DFT results

delafossite copper indium oxide (R-3m), Er on the In site, 1-in-7 replacement
functional: DFT-HSE06
net spin moment of the cell: 3 μB
largest spin moment on one atom: 2.951 μB

orthorhombic La<sub>3</sub>O<sub>7</sub>Sb (Cmcm), H<sub>i</sub><sup>0</sup>, 44-atom cell
functional: DFT-PBEsol
net spin moment of the cell: 0.986 μB
largest spin moment on one atom: 0.160 μB

cubic indium(III) nitride, Re<sub>In</sub>, 1 in 16
functional: DFT-r2SCAN
remark: doubtful: the moment doesn't fit the electron count, so bands are partly filled on this k-mesh
net spin moment of the cell: 1.407 μB
largest spin moment on one atom: 0.770 μB

1T-silicon ditelluride, Mn<sub>Si</sub>, 1 in 9
functional: HSE03
remark: doubtful
net spin moment of the cell: 2.573 μB